First-principles data

The (010) facet of iron(II) niobate (FeNb₂O₆) (space group C2/m, No. 12) (7.5 Å film) was studied in SevenNet-0 (machine-learned potential), where its surface energy γ equals 0.64 J/m2.

The (100) facet of Y₂ScGe₂ (space group P4/mbm, No. 127) (14.5 Å film) was studied in r2SCAN+SOC (remark: doubtful: it includes the strain energy of another functional's geometry), where its surface energy γ equals 1.55 J/m2.

Within DFT-r2SCAN, the (110) facet of Ag₂Al (space group C2/c, No. 15) (8.2 Å film) (remark: doubtful: a label or description may not fit the structure that was computed) is found to have a surface energy γ of 1.11 J/m2.

Within HSE12, the (110) surface of RhPd4Ni4 (space group I4/mmm) (11.2 Å film) (remark: doubtful: it includes the strain energy of another functional's geometry) is found to have a surface energy γ of 0.69 J/m2.

Within PET-MAD-S 1.6 (machine-learned potential), the (10-10) facet of Fr₂ThI₆ (space group P-3m1, No. 164) (7.3 Å film) is found to have a surface energy γ of 0.10 J/m2.

The (001) surface of BaHfS3 (space group Pnma) (10.4 Å film) was studied in DFT-r2SCAN (remark: doubtful: it includes the strain energy of another functional's geometry), where its surface energy γ equals 0.65 J/m2.

Within PET-OMat-S (machine-learned potential), the (100) facet of Hf₃Sb (space group I-4, No. 82) (11.1 Å film) is found to have a surface energy γ of 1.53 J/m2.

Within DFT (LDA), the (100) facet of ScZr₂Zn₅ (space group I4/mmm, No. 139) (4.4 Å film) (remark: doubtful: it includes the strain energy of another functional's geometry) is found to have a surface energy γ of 1.97 J/m2.

Within PET-OMat-S (machine-learned potential), the (110) surface of Hf4ZrRh (space group P4/mmm) (6.8 Å film) is found to have a surface energy γ of 1.50 J/m2.

The (001) surface of Pd8CuGe2 (space group Immm) (5.7 Å film) was studied in DFT-HSE06 (remark: doubtful: it includes the strain energy of another functional's geometry), where its surface energy γ equals 1.42 J/m2.

Within DFT-r2SCAN, the (010) facet of PbCd₂Se₃ (space group C2/c, No. 15) (6.2 Å film) is found to have a surface energy γ of 0.54 J/m2.

Within DFT-PBEsol, the (100) facet of ErPd₂Si₂ (space group I4/mmm, No. 139) (8.2 Å film) is found to have a surface energy γ of 1.58 J/m2.

Within DFT-r2SCAN, the (110) facet of ZrV₄Ru₅ (space group P4/mmm, No. 123) (8.4 Å film) is found to have a surface energy γ of 2.53 J/m2.

The (010) facet of Zr₂Ta₂MoC₅ (space group Imm2, No. 44) (6.8 Å film) was studied in r2SCAN+rVV10, where its surface energy γ equals 1.83 J/m2.

Within DFT-r2SCAN, the (010) surface of IrNi5Zn6 (space group Cmmm) (18.3 Å film) is found to have a surface energy γ of 1.79 J/m2.

Within EAM (force field), the (110) facet of PtAg₅ (space group P4/mmm, No. 123) (8.0 Å film) is found to have a surface energy γ of 1.13 J/m2.

Within r2SCAN+rVV10, the (101) facet of Pt₄NiAg (space group P4/mmm, No. 123) (10.7 Å film) (remark: doubtful: it includes the strain energy of another functional's geometry) is found to have a surface energy γ of 2.20 J/m2.

Within PET-OMAD-S (machine-learned potential), the (110) facet of Pd₃Te₂ (space group Cmcm, No. 63) (11.1 Å film) is found to have a surface energy γ of 0.79 J/m2.

Within rSCAN, the (0001) surface of C40 CrSi2 (space group P6222) (10.5 Å film) (remark: doubtful: it includes the strain energy of another functional's geometry) is found to have a surface energy γ of 1.98 J/m2.

The (110) surface of NiPS (space group P21/c) (7.7 Å film) was studied in HISS (remark: doubtful: it includes the strain energy of another functional's geometry), where its surface energy γ equals 0.69 J/m2.

Within DFT-r2SCAN, the (100) facet of TiPt₃ (space group I4/mmm, No. 139) (9.7 Å film) is found to have a surface energy γ of 2.46 J/m2.

The (010) facet of LiAuP₂ (space group C2/m, No. 12) (11.3 Å film) was studied in DFT-PBEsol, where its surface energy γ equals 0.86 J/m2.

Within DFT-HSE06, the (11-20) facet of V₄AuAlC₂ (space group P-6m2, No. 187) (4.3 Å film) (remark: doubtful: it includes the strain energy of another functional's geometry) is found to have a surface energy γ of 2.51 J/m2.

Within optB88-vdW, the (11-20) facet of TiW₆ (space group R-3, No. 148) (5.9 Å film) (remark: doubtful: it includes the strain energy of another functional's geometry) is found to have a surface energy γ of 3.71 J/m2.